DFT results

## Y$_{2}$Co$_{2}$Ga in #15
MACE-MPA-0 (machine-learned potential) results
ΔH$_{f}$: -0.41 eV atom⁻¹